Computed values

Within transition-state theory on rev-vdW-DF2//r²SCAN+rVV10 (no better than guessing on published processes), the initial uptake of tetraisopropoxohafnium with no inhibitor on clean Cu(111) vs. amorphous Al₂O₃ with 7.2 OH/nm² (p_precursor = 10 Pa) (remark: this method missed its lab check on sticking probabilities; first steps on ideal surfaces, not a film's selectivity; one patch of a glass that a learned potential made; the limits are for a further step that takes 1 s or no time; the slab has a lower form; this approach missed its lab check on selectivity; uptake on Al2O3 may be too high; uptake on Cu(111) may be too high) is found to have a lower bound on the uptake rate on Cu(111) relative to that on Al₂O₃ at 150 °C, as log10 of -1.2, a lower bound on the uptake rate on Cu(111) relative to that on Al₂O₃ at 250 °C, as log10 of -2.4 and a lower bound on the uptake rate on Cu(111) relative to that on Al₂O₃ at 350 °C, as log10 of -3.1.